InGaZnO4 (amorphous, low density, 5.53 g/cm³), O atom (bonded to 1 Ga and 3 Zn at 1.84 to 2.21 Å), defect-free, quenched sample 5 by r²SCAN with semicore states (remark: such values missed their lab check; a learned potential made the glass) => C_Q (e²qQ/h) of ¹⁷O -4.48 MHz
free-standing HfO2 slab (parent phase: polar orthorhombic Pca21, orientation: (101), cation layers: 8), polar axis c, with 3 × (O replaced by 2 F) on each face per 36 Å² cell by r²SCAN+rVV10 (remark: not checked against measurements; it may have no barrier to the lower form; only metastable) => mean bond length in cation plane 7 from the P+ surface 2.125 Å, mean bond length in cation plane 8 from the P+ surface 2.056 Å
hydroxylated α-Al2O3(0001), with 15.3 bridging OH per nm², surface O atom (bonded to H and 2 Al, and to Zr of the adsorbate; donating 2 H bonds to O; 0.1 Å above the adsorbate-free surface's top heavy atom) beside intact adsorbed Zr(NEtMe)4, coverage 0.73 per nm² by HSE06 ΔSCF on r²SCAN+rVV10 geometries (remark: its lab check passed, but had no case like this) => O 1s binding energy (referenced to the vacuum level of the adsorbate-free surface, calibrated to one measured line) 535.43 eV, XPS chemical shift of O 1s from the substrate component 1.27 eV
polar orthorhombic (Pca21) Hf0.5Zr0.5O2 with Te on 6.25% of the cation sites, stress-free, one quasi-random Hf15Zr15Te2O64 cell by GGA-PBEsol (remark: not checked against measurements) => polycrystalline bulk modulus in the Hill approximation 207 GPa, Hill-averaged shear modulus 104 GPa